| formula | symmetry | system | theory | result | experiment |
|---|---|---|---|---|---|
| Ni$_{2}$PtPdGe$_{2}$ | P2$_{1}$/m | 2/2 superlattice | r2SCAN | D(E) averaged from about 0.4 eV below to about 0.4 eV above E$_{F}$ 0.231 states/eV per atom | - |
| Ru2Si | Pnma | - | HSE06 | D(E) averaged from about 0.4 eV below to about 0.4 eV above E$_{F}$ 0.532 states/eV per atom | - |
| In$_{2}$Ni | I4/mcm | - | PBEsol | D(E) averaged from about 0.4 eV below to about 0.4 eV above E$_{F}$ 0.475 states/eV per atom | - |
| AlNiPdHf | F-43m | - | r2SCAN | D(E) averaged from about 0.4 eV below to about 0.4 eV above E$_{F}$ 0.581 states/eV per atom | - |
| CaGeN | P4/nmm | - | LDA | D(E) averaged from about 0.4 eV below to about 0.4 eV above E$_{F}$ 0.163 states/eV per atom | - |
| L12 MnNi$_{3}$ | - | - | r2SCAN | D(E) averaged from about 0.4 eV below to about 0.4 eV above E$_{F}$ 0.644 states/eV per atom; spin polarisation in the vicinity of the Fermi level -19.24 %; largest atomic spin magnetic moment 3.559 Bohr magnetons | ordered moment = 3.18 μB (powder, for Mn, ordered, W = 0.905, neutron diffraction) |
| Ti$_{3}$Sb | Cmcm | - | HSE06 | D(E) averaged from about 0.4 eV below to about 0.4 eV above E$_{F}$ 0.766 states/eV per atom | - |
| CoRhW$_{2}$ | P4/mmm | - | r2SCAN | D(E) averaged from about 0.4 eV below to about 0.4 eV above E$_{F}$ 0.631 states/eV per atom | - |